DFT results

Crystal  System  Theory  Remark  Initial-state O 1s core-level shift (CLS) from the mean O binding energy in the defect-free film [eV]  Initial-state O 1s core-level shift (CLS) from the same atom's binding energy in the pristine structure [eV]
am-InGaZnO4  O atom (bonded to 2 In and 1 Ga; 3.98 Å from the defect) at an O vacancy (charge 0; the missing O was bonded to 1 In, 1 Ga and 2 Zn; nearest metals In at 1.7 Å, Ga at 1.7 Å, Zn at 2.4 Å, Zn at 2.8 Å and In at 3.6 Å)  r2SCAN  not checked against measurements; a learned potential made the glass; with the core hole its sign may differ  -0.23  -0.23
amorphous In-Ga-Zn-O (In:Ga:Zn = 2:1:1)  O atom (bonded to 2 In, 1 Ga and 1 Zn; 3.95 Å from the defect) at interstitial H (charge -1; as a hydroxyl; nearest metals Zn at 2.4 Å, Ga at 2.9 Å, In at 2.9 Å, In at 2.9 Å and In at 3.0 Å)  r2SCAN  not checked against measurements; a learned potential made the glass; it may ionize in a larger cell; metals trap two of the electrons, and in HSE06 such forms are almost never as stable as charge +1; without the cell's charged background, about 0.2 eV higher per unit of positive charge; with the core hole its sign may differ  -0.11  -0.07
am-Ga2O3  O atom (bonded to 3 Ga; 3.53 Å from the defect) at interstitial H (charge +1; as a hydroxyl; nearest metals Ga at 2.5 Å, Ga at 2.6 Å, Ga at 2.6 Å, Ga at 3.2 Å and Ga at 3.3 Å)  r2SCAN  not checked against measurements; a learned potential made the glass; without the cell's charged background, about 0.2 eV higher per unit of positive charge; with the core hole its sign may differ  0.40  0.02
amorphous In-Zn oxide (In:Zn = 2:1)  O atom (bonded to 3 In and 1 Zn; to 3 In without the defect; 3.42 Å from the defect) at an O vacancy (charge +2; the missing O was bonded to 3 In and 1 Zn; nearest metals Zn at 1.9 Å, In at 2.3 Å, In at 2.6 Å, In at 2.7 Å and In at 3.2 Å)  r2SCAN  not checked against measurements; a learned potential made the glass; without the cell's charged background, about 0.2 eV higher per unit of positive charge; with the core hole its sign may differ  -0.21  -0.02